hybrid DFT (HSE06) predicts that the Ga_As–Si_As pair in zinc-blende gallium monoarsenide in F-43m (charge +1, spin 1, about Cs symmetry) (remark: the ground state is unsure) has a net spin on all the As atoms of 0.72 electrons, a net spin on all the Ga atoms of 1.28 electrons and a net spin on all the Si atoms of 0.00 electrons.